Co₃NiCu₃ intermetallic [R3m], (112̄0) facet, 6.2 Å slab / GGA-PBEsol / vacuum work function: 4.57 eV